At the transition-state theory on r2SCAN+rVV10 level, one Cl2 molecule in GeS2 (amorphous) (one amorphous cell, at the diffusion path's bottleneck, nearest atom 1.77 Å from its center in the gas-free matrix, minimum penetrant–matrix distance Cl–S 3.04 Å) (remark: not checked against measurements; a learned potential made the glass; may hold only below about 10^3 Pa; for the intact gas, which may also react with the glass; the gas reacts beyond the saddle; the barrier is only a lower bound for its path; uncertain by an order of magnitude or more; a real film may be far more permeable) shows a log10 permeability coefficient (mol m⁻¹ s⁻¹ Pa⁻¹) for that cell at 25 °C, dilute gas of -23.8.

At the transition-state theory on r2SCAN+rVV10 level, one CO2 molecule in TiSi2O6 (amorphous) (at one cell's bottleneck, in a ring of 2 Ti, 4 Si and 6 O atoms, centred 2.3 Å from the nearest atom of the undisturbed glass, closest contact C to O 2.51 Å) (remark: not checked against measurements; a learned potential made the glass; bonds of the glass change; for the intact gas, which may also react with the glass; uncertain by an order of magnitude or more; a real film may be far more permeable) shows a log10 permeability coefficient (mol m⁻¹ s⁻¹ Pa⁻¹) for that cell at 200 °C, dilute gas of -23.9, a log10 permeability coefficient (mol m⁻¹ s⁻¹ Pa⁻¹) for that cell at 400 °C, dilute gas of -21.5 and a log10 permeability coefficient (mol m⁻¹ s⁻¹ Pa⁻¹) for that cell at 900 °C, dilute gas of -18.9.